DFT results

compound, symmetry, case, functional, square root of the one-axis MSD of germanium atoms at 298 K calculated with the r²SCAN functional [angstrom]
rhenium aluminum germanide ReAlGe, "I4mm, #107", element: Ge, "r²SCAN, harmonic", 0.058